When Mg on C's site next to a vacancy of C in C (Fd-3m) (charge -2, spin 1, about D3d symmetry, nucleus: C with 4 C at 1.50 to 1.55 Å, 1.5 Å from the atom with the most spin, mean of 12 alike) is calculated with r²SCAN on HSE06 geometries (remark: in a test radical the isotropic part was over 25% off the all-electron value), the isotropic ¹³C hyperfine coupling a is -3.07 MHz and the axial ¹³C hyperfine coupling b (A∥ = a + 2b) is 0.73 MHz.
We ran PBEsol ΔSCF on r²SCAN geometries on an added C atom (bonded to 5 Ti at 2.04 to 2.16 Å; in the electrode's outer plane) at C on N's site (in the electrode's outer plane) in a stack of HfO2 (monoclinic, (010) orientation) between TiN(001) electrode layers (remark: atoms' shifts narrowly missed their lab check; one small model of the interface; the stack has a lower, rebuilt form; the oxide's binding energies are probably too high) and found that its core-level C 1s binding energy (from the Fermi level, calibrated to one measured line) is 282.26 eV.